With r²SCAN with independent particles and HSE06's gap, at 589 nm, we obtain for thallium yttrium oxide (Tl3Y5O12) in R-3, rhombohedral (gap: HSE06, wavelength: 589, thickness: 500) a real part of the refractive index at 589 nm (provided the direct gap exceeds the photon energy) of 2.14 and a double refraction at 589 nm (if that is longer than the direct-gap wavelength) of 0.032. Calculations on Sc2Ge2O7 in Fd-3m (gap: HSE06, wavelength: 589, thickness: 500) with r²SCAN with independent particles and HSE06's gap, at 589 nm yield a real part of the refractive index at 589 nm (provided the direct gap exceeds the photon energy) of 2.02 and a double refraction at 589 nm (if that is longer than the direct-gap wavelength) of 0.000. Calculations on CaCdBe(SO4)F4 in I-4m2, tetragonal (gap: HSE06, wavelength: 589, thickness: 500) with r²SCAN with independent particles and HSE06's gap, at 589 nm yield a real part of the refractive index at 589 nm (provided the direct gap exceeds the photon energy) of 1.56 and a double refraction at 589 nm (if that is longer than the direct-gap wavelength) of 0.044.